Calculated properties

bare (2×1) surface of three epitaxial Ge layers on Si(001), reaction Si2H6(g) → SiH3* + SiH3* (dissociative adsorption; the two halves go to the two atoms of one dimer) at whichever two nearby dimer atoms give the lowest path (bare Ge and bare Ge), 2.36 nm² cell; r2SCAN+rVV10 (remark: this method missed its lab check on barriers); activation energy from the adsorbed state 1.00 eV; ΔETS with reactants at infinite separation as reference 0.45 eV; reverse reaction barrier 2.40 eV; effective energy barrier (largest climb from any state to any later state on the path) 1.00 eV
bare Pt(111), reaction RuCpEt(CO)2 → Ru(C5H5)Et(CO)* + CO* (RuCpEt(CO)2 = dicarbonyl(cyclopentadienyl)(ethyl)ruthenium), 1.07 nm² cell; RPBE//r2SCAN+rVV10 (remark: r2SCAN+rVV10 missed its lab check on barriers; its electronic state is in doubt); activation barrier from the adsorbed state 0.33 eV; ΔE‡ relative to the separated reactants 0.51 eV
amorphous SiO2 with 4.1 × 10¹⁴ Si-CH3 groups/cm², etch step (*O)3Si(CH3) + H2O(g) → (*O)3Si(OH) + CH4(g) (H2O replacing CH3), at the Si that starts bonded to O at 1.61, O at 1.64, O at 1.66 and C at 1.84 Å, whose 1.84 Å bond breaks, 1.45 nm² cell; HSE06-D3(BJ)//r2SCAN+rVV10 with a ωB97M-V cluster correction (remark: r2SCAN+rVV10 missed its lab check on barriers; may include the release of crowding strain; one patch of a glass that a learned potential made; one site of one small amorphous model); activation energy from the adsorbed state 2.33 eV; saddle-point energy relative to the separated-reactant asymptote 1.95 eV; backward barrier from the surface-bound products 3.27 eV
Br-terminated Si(100)-(2×1), one Br per dimer atom, etch step (*Si)2SiBr2 + HBr(g) → (*Si)SiBr3 + *SiH (HBr breaking the Si-Si back bond; once the site has reacted with 1 HBr), 1.18 nm² cell; RPBE//r2SCAN+rVV10 (remark: r2SCAN+rVV10 missed its lab check on barriers; a lower path may exist; includes the strain of a crowded layer); activation energy from the adsorbed state 2.45 eV; saddle-point energy relative to the separated reactants 2.51 eV; Ea,rev 1.78 eV; overall activation barrier (maximum energy increase from any state to a subsequent one) 2.51 eV
NH2/NH-terminated amorphous Si3N4 (4.3 NH2/nm², 4.3 NH/nm²), reaction [C5H7O2]* + Hf(OiPr)4 → OiPr* + [C5H7O2]Hf(OiPr)3 (Hf(OiPr)4 = tetraisopropoxohafnium) at a full inhibitor layer of acetylacetone (enol) (bound by Hacac + NH2* → C5H7O2* + NH3; 3.4 per nm²), less one molecule per cell,, 1.16 nm² cell; optB88-vdW//r2SCAN+rVV10 (remark: not checked against measurements; crowded by its periodic images; its edge-sharing tetrahedra may be unusually reactive; one patch of a glass that a learned potential made; the slab has a lower form); activation barrier from the adsorbed state 2.85 eV
amorphous Al2O3 with 7.2 OH/nm², reaction Mo(C6H6)2 → Mo(C6H6)* + C6H6 at a full inhibitor layer of bis(dimethylamino)dimethylsilane (bound by SiMe2(NMe2)2 + H* → SiC4H12N* + C2H7N; 1.8 per nm²), less one molecule per cell,, 1.11 nm² cell; optB88-vdW//r2SCAN+rVV10 (remark: not checked against measurements; from a constrained structure, not a true saddle; one patch of a glass that a learned potential made; the slab has a lower form; the true top may be higher); activation barrier from the adsorbed state 1.01 eV
MoO3(010) (α phase, bare surface), ligand transfer O* + SF4 → O-SF3* + F*, which hands F to a top Mo atom (originally bonded to 6 O), 1.29 nm² cell; RPBE//r2SCAN+rVV10 (remark: not checked against measurements; a lower path may exist; the slab may be too thin); activation energy from the adsorbed state 1.04 eV; saddle-point energy relative to the separated reactants 1.36 eV; Ea,rev 0.11 eV; overall activation barrier (maximum energy increase from any state to a subsequent one) 1.36 eV
TiN(100) (clean surface), reaction [C4H9S]* + Mo(cht)(CO)3 → [C4H9S]Mo(cht)(CO)2* + CO (Mo(cht)(CO)3 = tricarbonyl(cycloheptatriene)molybdenum) at a full inhibitor layer of butanethiol (bound by BuSH → C4H9S* + ½ H2; 5.6 per nm²), 1.78 nm² cell; rev-vdW-DF2//r2SCAN+rVV10 (remark: not checked against measurements; from a constrained structure, not a true saddle; its electronic state is in doubt; the reference layer relaxed to a lower form); activation barrier from the adsorbed state 5.66 eV
clean (110) GaP, reaction PH3(g) → PH2* + H* (dissociative adsorption; PH2 goes to the Ga atom and H to the P atom) at two bonded surface atoms (bare Ga and bare P), 1.25 nm² cell; rev-vdW-DF2//r2SCAN+rVV10 (remark: r2SCAN+rVV10 missed its lab check on barriers); activation energy from the adsorbed state 1.21 eV; saddle-point energy relative to the reactant asymptote 0.44 eV; reverse barrier height 1.20 eV
glassy InGaZnO4, reaction In-O + H2O → In-OH + H-O of one molecule with one In-O bond, at one 2.12 Å bond picked for a low transition state, with the attacked In bonded to 6 O, and the leaving O to 1 Zn and 2 In at angles of 116° and 138° to the bond; r2SCAN on r2SCAN+rVV10 geometries (remark: barely checked against measurements; a learned potential made the glass; other bonds change too; probably about 0.2 eV too low, to judge by coupled cluster on molecules; the search is unsure in glasses with a metal; includes the molecule's move from another atom, where it may react more easily; the attacked bond doesn't fully break); E_act with respect to the molecule's most favorable state next to the bond 0.11 eV
otherwise clean Ge(001)-2×1, reaction GeH3* → GeH2* + H* (decomposition of an adsorbed fragment; the group's H moves to a surface Ge atom that is bonded to its site, and its Ge atom bonds to a surface Ge atom that is bonded to its site) at neighbouring atoms of two dimers in one row (Ge-GeH3 and Ge-H), 2.56 nm² cell; r2SCAN+rVV10 (remark: this method missed its lab check on barriers; a state with two lone dangling bonds may have a lower, spin-polarized form); activation barrier 0.46 eV; reverse reaction barrier 0.53 eV
Cu2O(100) with 5.6 bridging OH per nm² (a model of copper's native oxide), reaction O-H* + CoCp2 → O-Co(C5H5)* + CpH (CoCp2 = bis(cyclopentadienyl)cobalt), 1.43 nm² cell; rev-vdW-DF2//r2SCAN+rVV10 (remark: r2SCAN+rVV10 missed its lab check on barriers; a spin crossing wasn't calculated); activation barrier from the adsorbed state 1.29 eV; ΔE‡ relative to the separated reactants 0.68 eV
amorphous Si2N2O surface terminated with 1.7 NH2, 3.4 OH and 3.4 NH groups per nm², reaction N-H* + Si2H6 → N-SiH2(SiH3)* + H2, 1.18 nm² cell; rev-vdW-DF2//r2SCAN+rVV10 (remark: r2SCAN+rVV10 missed its lab check on barriers; its edge-sharing tetrahedra may be unusually reactive; one patch of a glass that a learned potential made; the slab has a lower form); activation barrier from the adsorbed state 1.48 eV; ΔE‡ relative to the separated reactants 1.06 eV
fluorinated m-HfO2(-111) with 18.3 F/nm², ligand transfer F* + AlCl(CH3)2 → CH3* + AlFCl(CH3), which hands CH3 to a top Hf atom (originally bonded to 5 F and 3 O), 1.31 nm² cell; RPBE//r2SCAN+rVV10 (remark: r2SCAN+rVV10 missed its lab check on barriers; a higher saddle may lie on the way; other bonds change too; the barrier may be largely the molecule's release from another site; the starting site has a lower form; the surface is metastable, as it has a lower form; this method's largest rise lies between other states); activation energy from the adsorbed state 1.12 eV; saddle-point energy relative to the separated reactants 1.13 eV; backward barrier from the adsorbed product state 0.65 eV; overall activation energy with desorption included, taken as the largest climb from any state to a later one 1.19 eV
amorphous TiO2 with 4.1 OH per nm², reaction Ti(NMe2)4 → Ti(NMe2)3* + NMe2* (Ti(NMe2)4 = tetrakis(dimethylamido)titanium), 1.46 nm² cell; optB88-vdW//r2SCAN+rVV10 (remark: r2SCAN+rVV10 missed its lab check on barriers; a higher saddle may lie on the way; one patch of a glass that a learned potential made); activation barrier from the adsorbed state 0.07 eV; ΔE‡ relative to the separated reactants -1.78 eV
hydroxylated m-ZrO2(-111) with 4.5 bridging OH/nm², reaction C6H6N* + H* → aniline at a full inhibitor layer of aniline (bound by aniline + OH* → C6H6N* + H2O; 2.3 per nm²), 1.33 nm² cell; rev-vdW-DF2//r2SCAN+rVV10 (remark: r2SCAN+rVV10 missed its lab check on layers' densities and losses); activation energy 0.27 eV; reaction energy to the adsorbed products -0.18 eV; reaction energy with products at infinite separation 1.35 eV; product desorption energy 1.53 eV
uncovered Si0.25Ge0.75(001) growth surface with 2×1 surface symmetry, reaction Si2H6(g) → Si2H5* + H* (dissociative adsorption) at the two atoms of one dimer (bare Si and bare Si), 2.51 nm² cell; rev-vdW-DF2//r2SCAN+rVV10 (remark: r2SCAN+rVV10 missed its lab check on barriers; one random arrangement of the alloy); activation energy from the adsorbed state 0.20 eV; ΔETS with reactants at infinite separation as reference -0.24 eV; reverse reaction barrier 1.94 eV; effective energy barrier (largest climb from any state to any later state on the path) 0.20 eV
clean (110) surface of tungsten, reaction C4H10N* → C4H9* + HN* at a full inhibitor layer of butylamine (bound by BuNH2 → C4H10N* + ½ H2; 6.1 per nm²), 1.48 nm² cell; RPBE//r2SCAN+rVV10 (remark: r2SCAN+rVV10 missed its lab check on layers' densities and losses); activation energy 1.38 eV
clean mixed-dimer InP(001)-(2×4) surface, reaction H2O(g) → OH* + H* (dissociative adsorption; OH goes to the In atom and H to the P atom) at the two atoms of one dimer (bare In and bare P), 2.77 nm² cell; r2SCAN+rVV10 (remark: this method missed its lab check on barriers); activation energy from the adsorbed state 0.89 eV; ΔETS with reactants at infinite separation as reference 0.26 eV; reverse reaction barrier 0.73 eV
clean (111) surface of copper, reaction Et2S → C4H9S* + H* (by C-H scission; Et2S = diethyl sulfide), 0.88 nm² cell; RPBE//r2SCAN+rVV10 (remark: r2SCAN+rVV10 missed its lab check on barriers); activation barrier from the adsorbed state 1.66 eV; ΔE‡ relative to the separated reactants 1.83 eV
Rh(111) with 4.0 Br per nm² on its terrace, etch step *RhBr + *Br → RhBr2(g) (the Rh is an adatom, and takes Br from the terrace), 0.99 nm² cell; RPBE//r2SCAN+rVV10 (remark: not checked against measurements; a higher saddle may lie on the way; another form of the site takes a further ligand with no barrier; its electronic state is in doubt; r2SCAN+rVV10's magnetism here may be an artefact); activation barrier 0.09 eV; backward barrier from the adsorbed product state 0.44 eV
clean (10-10) facet of GaN, etch step *NH2 + *NH → *N + NH3(g) (NH3 forming from NH2 and a neighbouring NH; once the site has reacted with 3 HCl), 0.99 nm² cell; HSE06-D3(BJ)//r2SCAN+rVV10 (remark: not checked against measurements; the initial surface may have a lower form); energy barrier 3.36 eV; backward barrier from the surface-bound products 0.65 eV
α-AlF3(01-12) with one extra AlF3 formula unit, ligand transfer F* + SiCl4 → Cl* + SiFCl3, which hands Cl to the added Al atom (originally bonded to 5 F), 1.92 nm² cell; RPBE//r2SCAN+rVV10 (remark: r2SCAN+rVV10 missed its lab check on barriers; a higher saddle may lie on the way; the barrier may be largely the molecule's release from another site); activation energy from the adsorbed state 1.33 eV; saddle-point energy relative to the separated reactants 1.78 eV; backward barrier from the adsorbed product state 1.44 eV
GaF3(01-12) at its fivefold site, ligand transfer F* + SiCl4 → Cl* + SiFCl3, which hands Cl to a top Ga atom (originally bonded to 5 F), 2.01 nm² cell; ωB97M-V//r2SCAN+rVV10 (remark: r2SCAN+rVV10 missed its lab check on barriers); activation energy from the adsorbed state 0.34 eV; saddle-point energy relative to the separated reactants -0.35 eV; backward barrier from the adsorbed product state 0.77 eV; overall activation energy with desorption included, taken as the largest climb from any state to a later one 0.52 eV
native cobalt oxide, modelled as wurtzite CoO(0001) with 5.7 bridging OH/nm², reaction RuCp2 → Ru(C5H5)* + C5H5* (RuCp2 = bis(cyclopentadienyl)ruthenium), 1.40 nm² cell; optB88-vdW//r2SCAN+rVV10 (remark: r2SCAN+rVV10 missed its lab check on barriers; a lower path may exist; the saddle covers only part of the step; this method nearly closes the oxide's gap); activation barrier from the adsorbed state 2.10 eV; ΔE‡ relative to the separated reactants 1.33 eV
Al(111) with its terrace covered by 0.9 I per nm², etch step *AlI2 + *I → AlI3(g) (the Al is an adatom, and takes I from the terrace), 1.10 nm² cell; rev-vdW-DF2//r2SCAN+rVV10 (remark: not checked against measurements; a higher saddle may lie on the way); activation barrier 0.01 eV; backward barrier from the adsorbed product state 0.24 eV; overall activation energy with desorption included, taken as the largest climb from any state to a later one 1.80 eV